Simulation summary

Task: estimate the DFT-r2SCAN result for a sheet of B2PN (-1.5% biaxial strain in its plane).
Answer: ionisation energy 4.80 eV

Task: estimate the rSCAN result for a 2D slab of SnO (+4% in-plane uniaxial strain perpendicular to the shortest lattice vector) (remark: doubtful: it relaxed to a cell whose proportions differ from the given one's by over 8%).
Answer: direction-averaged hole mass m$_{h}$ (harmonic mean) 1.079 m₀, strain energy E$_{s}$ -0.232 meV/atom and uniaxial stress (tension positive) 0.046 N/m

Q: What does DFT-PBE give for Sc2In3AlN6 (Cm) (-1.2% biaxial strain in the (001) plane)?
A: The atomic volume is 11.7 Å3/atom.

Q: What does DFT-PBE give for Hf$_{2}$ZrTiO$_{8}$ (C222, #21) ((001) in-plane biaxial strain of +2.4%) (remark: doubtful)?
A: The conduction-band effective mass is 1.01 m₀.